Computed values

According to HSE06 on r2SCAN geometries, an In atom (bonded to 5 O at 2.11 to 2.25 Å) in amorphous InGaZnO4 of low density (5.24 g/cm³) (defect-free, quenched sample 2) (remark: such values missed their lab check, which had only other elements; a learned potential made the glass; the sign means little, as η is near 1) has a nuclear quadrupole interaction constant C_Q(¹¹⁵In) of 244 MHz.